First-principles data

[HSE06 hybrid DFT] Ag2GeTe3 in Cc, #9, (11-1) slab, outermost layer Ag, subsurface Ag and Te, from the bulk band edges: conduction band minimum below the vacuum level = 4.84 eV
[HSE06 hybrid DFT] AgLaBaSe3 in Cmcm, #63, (130) slab, outermost layer Ag, subsurface BaSe, from the bulk band edges: conduction band minimum below the vacuum level = 2.52 eV
[r2SCAN meta-GGA] Al4BaSb2O12 in I4/m, #87, (101) slab, outermost layer Al, subsurface 2 O, from the bulk band edges: conduction band minimum below the vacuum level = 1.96 eV
[HSE06 hybrid DFT] R-diniobium pentoxide in C2/m, #12, (100) slab, outermost layer O, subsurface NbO, from the bulk band edges: conduction band minimum below the vacuum level = 4.25 eV; vs observed: Nb2O5 (phase not stated): electron affinity 4.25 eV
[HSE06 hybrid DFT] CuCaP2O7 in P2_1/c, #14, (001) slab, outermost layer half a plane of O, subsurface P, O, O, half a plane of O and Cu, from the bulk band edges: conduction band minimum below the vacuum level = 7.05 eV
[r2SCAN+U] Co2FeO4 in Imma, (011) surface, ending in half a plane of Fe over Co, from the bulk band edges: conduction band minimum below the vacuum level = 2.86 eV
[HSE06 hybrid DFT] SrGe7P12 in R-3, #148, (10-11) slab, outermost layer Ge, subsurface P, from the bulk band edges: conduction band minimum below the vacuum level = 3.86 eV
[HSE06 hybrid DFT] CaSeO4 in Cmce, (110) surface, ending in O over O and CaSe, from the bulk band edges: conduction band minimum below the vacuum level = 3.33 eV